Ti2Ir6B [Fm-3m] by HSE06 → density of states within about 0.4 eV of the Fermi level 0.274 states/eV per atom
Y2Zn5Si [No. 11], neutral zinc vacancy (V_Zn) (5-fold site), 32-atom cell by r2SCAN → density of states within about 0.4 eV of the Fermi level 0.367 states/eV per atom
RhPt4Al5 [P4/m], neutral Al vacancy (8-fold site), 30-atom cell by PBEsol → density of states within about 0.4 eV of the Fermi level 0.428 states/eV per atom
bcc vanadium by rMS-RPBEl → density of states within about 0.4 eV of the Fermi level 1.627 states/eV per atom
L12 TaRh3 by BEEF-vdW → density of states within about 0.4 eV of the Fermi level 0.642 states/eV per atom
Nb2VWC3 [No. 160], neutral carbon vacancy (Vac_C) (site 3 of 3), 28-atom cell by N12 → density of states within about 0.4 eV of the Fermi level 0.621 states/eV per atom
tetra-auricupride (AuCu), germanium replacing gold (Ge_Au), 12.5% Ge by HSE06 → density of states within about 0.4 eV of the Fermi level 0.256 states/eV per atom
rock salt cadmium oxide, arsenic replacing cadmium (As_Cd), 1 in 16 by HSE06 → density of states within about 0.4 eV of the Fermi level 0.043 states/eV per atom
dinickel boride (Ni2B) [No. 140], manganese replacing nickel (Mn_Ni), 1 in 16 by r2SCAN → density of states within about 0.4 eV of the Fermi level 0.577 states/eV per atom, spin polarisation near the Fermi level -5.23 %, net spin moment of the cell 4.325 μB, largest spin moment on one atom 3.278 μB
IrRh6Zn [No. 123], neutral zinc vacancy (V_Zn), 32-atom cell by OFR2 → density of states within about 0.4 eV of the Fermi level 1.145 states/eV per atom
Y2PdAuAl4 [No. 38], neutral yttrium-on-aluminum antisite defect (Y_Al) (5-fold site), 32-atom cell by MS-PBEl → density of states within about 0.4 eV of the Fermi level 0.352 states/eV per atom
Au3Cu5Sn8 [No. 164], neutral gold-on-tin antisite defect (Au_Sn) (site 4 of 4), 48-atom cell by HISS → density of states within about 0.4 eV of the Fermi level 0.279 states/eV per atom
Sc4BBrCl4 [No. 12], neutral scandium vacancy (V_Sc) (next to 1 B and 5 Cl), 30-atom cell by r2SCAN → density of states within about 0.4 eV of the Fermi level 0.294 states/eV per atom
Cu2SnTe3 [No. 8], selenium replacing tin (Se_Sn), 1 in 5 by HSE06 → density of states within about 0.4 eV of the Fermi level 0.277 states/eV per atom
L12 TiPt3, lead replacing platinum (Pb_Pt), 1 in 24 by LDA → density of states within about 0.4 eV of the Fermi level 0.963 states/eV per atom
Zr4GaN3 [No. 194], neutral gallium vacancy (V_Ga), 48-atom cell by PBEsol → density of states within about 0.4 eV of the Fermi level 0.331 states/eV per atom
V2CS [R-3m], neutral S vacancy, 28-atom cell by PBEsol → density of states within about 0.4 eV of the Fermi level 0.715 states/eV per atom
Ba6NO3F2 [C2/m] by HISS → density of states within about 0.4 eV of the Fermi level 0.178 states/eV per atom
Hf2Nb2WC5 [R3m], Si substituting for C (next to 6 Hf), 1 in 20 by MS1 → density of states within about 0.4 eV of the Fermi level 0.279 states/eV per atom
RuRhAl2 [No. 225] by LDA (remark: doubtful) → density of states within about 0.4 eV of the Fermi level 0.415 states/eV per atom
Ca2Al3Si4 [No. 4] by r2SCAN → density of states within about 0.4 eV of the Fermi level 0.330 states/eV per atom
ScNi9Ge2 [No. 123], tin replacing germanium (Sn_Ge), 1 in 8 by r2SCAN → density of states within about 0.4 eV of the Fermi level 0.762 states/eV per atom
Pd9CuIn2 [P4/mmm] by PBEsol → density of states within about 0.4 eV of the Fermi level 0.842 states/eV per atom
TaNb2MoC2 [No. 156], zirconium replacing tantalum (Zr_Ta), 1 in 4 by HSE06 → density of states within about 0.4 eV of the Fermi level 0.273 states/eV per atom
SrCaMg2Zn2Ge4 [No. 21] by PBEsol → density of states within about 0.4 eV of the Fermi level 0.339 states/eV per atom, energy of mixing from SrMgZnGe2 and CaMgZnGe2 in the I-4m2 structure 2.981 meV/atom
Sr2IrPt3Ga4 [No. 21], indium replacing gallium (In_Ga) (site 3 of 3), 1 in 12 by HSE06 → density of states within about 0.4 eV of the Fermi level 0.341 states/eV per atom
Y5Ag2In [I4/mcm], neutral In vacancy, 32-atom cell by LDA → density of states within about 0.4 eV of the Fermi level 1.270 states/eV per atom
Mg2CdS2Te [Cm] by PBEsol → density of states within about 0.4 eV of the Fermi level 0.111 states/eV per atom
Hf3NbAl2 [No. 164] by r2SCAN+SOC → density of states within about 0.4 eV of the Fermi level 0.754 states/eV per atom
Au6GeBi2 [No. 147], manganese replacing bismuth (Mn_Bi), 1 in 6 by HSE06 → density of states within about 0.4 eV of the Fermi level 0.289 states/eV per atom, spin polarisation near the Fermi level -0.18 %, net spin moment of the cell 4.65 μB, largest spin moment on one atom 4.645 μB
Y6PbGeC2 [Fm-3m] by LDA → density of states within about 0.4 eV of the Fermi level 0.447 states/eV per atom
Fe5Al8 [I-43m] by HSE12s → density of states within about 0.4 eV of the Fermi level 0.260 states/eV per atom, spin polarisation near the Fermi level -7.90 %, largest spin moment on one atom 2.971 μB